Calculated properties

When a-Sb₀.₄Te₀.₂₉Se₀.₃₁ is calculated with r2SCAN+rVV10 (remark: a learned potential made the glass), the density is 5.550 g/cm³, the Young's modulus is 20.569 GPa, the mean coordination is 2.624, the mean bond length is 2.775 Å and the formation energy is -0.098 eV/atom.
We ran r2SCAN on amorphous W74N21Al5 (remark: a learned potential made the glass) and found that its harmonic heat capacity (500 K) is 0.168 J/(g K) and its harmonic heat capacity (600 K) is 0.171 J/(g K).
When a-Ge₀.₂₈Se₀.₇₂ is calculated with r2SCAN with HSE06's shift (remark: a learned potential made the glass; this method failed a lab check: Tauc gap, between like materials), the computed Tauc gap is 1.763 eV.
We ran r2SCAN+rVV10 on amorphous Sb25Se44S31 (remark: a learned potential made the glass; this method failed its lab check; its conductivities tend to be low) and found that its Allen-Feldman thermal conductivity at 300 K is 0.147 W/(m K) and its thermal diffusivity at 300 K is 0.109 mm²/s.